Calculated properties

Q: What does r2SCAN+D3(BJ) give for substitutional Cu on the Si site in cubic perovskite SrSiO3 (1 out of 8) (remark: doubtful: the moment doesn't fit the electron count, so bands are partly filled on this k-mesh)?
A: The calculated widest gap near the Fermi level is 4.019 eV and the calculated gap between filled and empty levels is 0.000 eV.

Q: What does N12-SX give for InSbGeTe4 (space group R3m)?
A: The calculated widest gap near the Fermi level is 0.417 eV and the calculated gap between filled and empty levels is 0.417 eV.